DFT results

Crystal & Case & Method & Calculated bandgap [eV] & experiment \\
\hline
gray selenium & pressurized to 4 GPa & HSE06@PBE & 0.9 & Se (hexagonal, P3121) at ambient pressure: band gap = 1.74 eV (300 K, direct) \\